DFT results

Te2 V1 Zr6 [P-62m], Br_{Te}, doped with 25% bromine | SOGGA | density of electronic states g(E) within roughly 0.4 eV on either side of the Fermi level: 0.907 states/eV per atom
Ba2 Pt1 Si1 [R3m] | DFT-r2SCAN | density of electronic states g(E) within roughly 0.4 eV on either side of the Fermi level: 0.727 states/eV per atom
TiPt2S2Se4 [P-3m1], neutral Pt-on-Ti antisite, 36-atom cell | rVV10 (remark: doubtful: the average over energy may be far from the value at the Fermi level itself, and can even change the other way) | density of electronic states g(E) within roughly 0.4 eV on either side of the Fermi level: 0.328 states/eV per atom
Mo3Ni2N [P4132], C substituting for N, 1 in 4 | DFT (LDA) (remark: doubtful: the average over energy may be far from the value at the Fermi level itself, and can even change the other way) | density of electronic states g(E) within roughly 0.4 eV on either side of the Fermi level: 0.697 states/eV per atom
HfIrIn [P-62m], neutral Hf vacancy, 27-atom cell | DFT-HSE06 | density of electronic states g(E) within roughly 0.4 eV on either side of the Fermi level: 0.415 states/eV per atom
Ca1 La2 Mg1 [P4/mmm], Ta_{Ca}, on 1 of 8 sublattice sites | DFT (LDA) | density of electronic states g(E) within roughly 0.4 eV on either side of the Fermi level: 1.339 states/eV per atom
CaRh2GaGe [I4mm] | r2SCAN+rVV10 | density of electronic states g(E) within roughly 0.4 eV on either side of the Fermi level: 0.385 states/eV per atom
Al5 Ni1 Ti1 [P4/mmm] | HISS | density of electronic states g(E) within roughly 0.4 eV on either side of the Fermi level: 0.327 states/eV per atom
Zn [R-3m], Cd_{Zn} (site 1 of 2), doped with 8.33% cadmium | DFT-r2SCAN (remark: doubtful: the result may owe much to the strain of another method's geometry) | density of electronic states g(E) within roughly 0.4 eV on either side of the Fermi level: 0.192 states/eV per atom
C16 Al₂Cu, Mn_{Cu}, doped with 12.5% manganese | v2-sregTM | density of electronic states g(E) within roughly 0.4 eV on either side of the Fermi level: 0.396 states/eV per atom | spin polarization around the Fermi energy: -6.29 % | total magnetic moment per cell: 2.198 Bohr magnetons | largest atomic spin magnetic moment: 2.222 Bohr magnetons
F6 Ir1 Li1 [R-3], Mg_{Li}, on 1 of 4 sublattice sites | DFT (LDA) | density of electronic states g(E) within roughly 0.4 eV on either side of the Fermi level: 0.564 states/eV per atom | spin polarization around the Fermi energy: -68.15 % | total magnetic moment per cell: 6.831 Bohr magnetons | largest atomic spin magnetic moment: 1.119 Bohr magnetons
Ca3 In12 Mg1 [P4/mmm], neutral V_{In} (site 3 of 5), cell size N_atoms = 32 | DFT-r2SCAN | density of electronic states g(E) within roughly 0.4 eV on either side of the Fermi level: 0.449 states/eV per atom
SrPd2Sb [Pnma] | HISS+SOC | density of electronic states g(E) within roughly 0.4 eV on either side of the Fermi level: 0.217 states/eV per atom
Cu3 Ir1 Mg2 [R-3m], neutral Ir_{Mg}, cell size N_atoms = 24 | BLYP | density of electronic states g(E) within roughly 0.4 eV on either side of the Fermi level: 0.465 states/eV per atom
Hf2 Ir6 Sc3 Zr1 [Cmmm] | TPSS | density of electronic states g(E) within roughly 0.4 eV on either side of the Fermi level: 0.559 states/eV per atom
Cu1 N2 Na5 [I4/mmm] | DFT-r2SCAN | density of electronic states g(E) within roughly 0.4 eV on either side of the Fermi level: 0.446 states/eV per atom
Te1 Ti1 [P4/nmm] | DFT (LDA) | density of electronic states g(E) within roughly 0.4 eV on either side of the Fermi level: 0.815 states/eV per atom
La4 Sn3 [I-43d], neutral V_{La}, cell size N_atoms = 28 | DFT-PBEsol | density of electronic states g(E) within roughly 0.4 eV on either side of the Fermi level: 0.809 states/eV per atom
Co1 Cu1 [P3m1], Fe_{Co} (site 4 of 4), doped with 25% iron | DFT-r2SCAN | density of electronic states g(E) within roughly 0.4 eV on either side of the Fermi level: 0.578 states/eV per atom | spin polarization around the Fermi energy: -53.06 % | total magnetic moment per cell: 7.876 Bohr magnetons | largest atomic spin magnetic moment: 2.706 Bohr magnetons
Ca1 Ga2 Sn1 [Pnma], Ge_{Sn}, on 1 of 8 sublattice sites | DFT-r2SCAN | density of electronic states g(E) within roughly 0.4 eV on either side of the Fermi level: 0.233 states/eV per atom
Cr3 Mo4 [Cmmm], Pb_{Mo} (14-fold site), on 1 of 16 sublattice sites | DFT (LDA) | density of electronic states g(E) within roughly 0.4 eV on either side of the Fermi level: 0.964 states/eV per atom
C2 Mo1 N1 Ti2 [Imm2] | DFT-PBEsol | density of electronic states g(E) within roughly 0.4 eV on either side of the Fermi level: 0.378 states/eV per atom
La6 Pt1 S2 Se3 [P-1] | DFT-PBEsol | density of electronic states g(E) within roughly 0.4 eV on either side of the Fermi level: 0.600 states/eV per atom
Al1 Si1 Ta4 [P4/mcc], Mo_{Ta}, on 1 of 16 sublattice sites | DFT-PBEsol | density of electronic states g(E) within roughly 0.4 eV on either side of the Fermi level: 0.616 states/eV per atom
Hf6Al2N [Fm-3m] | HSE12s | density of electronic states g(E) within roughly 0.4 eV on either side of the Fermi level: 0.670 states/eV per atom
C1 Hf2 N1 [Pmm2], S_{N} (site 3 of 4), on 1 of 8 sublattice sites | DFT-r2SCAN | density of electronic states g(E) within roughly 0.4 eV on either side of the Fermi level: 0.203 states/eV per atom
Fe2 Ga3 Pt1 U3 [P3], Cu_{Fe} (next to 6 Ga and 3 U), on 1 of 6 sublattice sites | DFT (LDA) | density of electronic states g(E) within roughly 0.4 eV on either side of the Fermi level: 1.688 states/eV per atom | spin polarization around the Fermi energy: 23.55 % | total magnetic moment per cell: 6.61 Bohr magnetons | largest atomic spin magnetic moment: 0.842 Bohr magnetons
TaN [P-62m], La substituting for Ta (6-fold site), 1 in 18 | TM | density of electronic states g(E) within roughly 0.4 eV on either side of the Fermi level: 0.138 states/eV per atom
As1 La4 P1 Se2 [C2] | DFT-PBEsol | density of electronic states g(E) within roughly 0.4 eV on either side of the Fermi level: 0.411 states/eV per atom | excess enthalpy over a mechanical mixture of C2/c La₂AsSe and C2/c La₂PSe: 1.846 meV atom⁻¹
Sn4SbP2 [R-3m], In substituting for Sn (6-fold site), 1 in 16 | DFT-HSE06 (remark: doubtful) | density of electronic states g(E) within roughly 0.4 eV on either side of the Fermi level: 0.311 states/eV per atom
Fe3 Ir13 [Amm2], neutral Fe_{Ir} (site 3 of 7), cell size N_atoms = 32 | DFT-PBEsol | density of electronic states g(E) within roughly 0.4 eV on either side of the Fermi level: 1.087 states/eV per atom | spin polarization around the Fermi energy: 1.88 % | total magnetic moment per cell: 15.39 Bohr magnetons | largest atomic spin magnetic moment: 2.462 Bohr magnetons
Pt4 Zr3 [R-3] | WC | density of electronic states g(E) within roughly 0.4 eV on either side of the Fermi level: 0.667 states/eV per atom